Crystal & Space group & Functional & Remark & Mixing enthalpy with respect to C222 Zr8Fe3Pt and C222 Zr8Cr3Pt [meV per atom] \\
\hline
Zr8CrFe2Pt & C222 & optPBE-vdW & doubtful: it includes the strain energy of another functional's geometry & 7.097 \\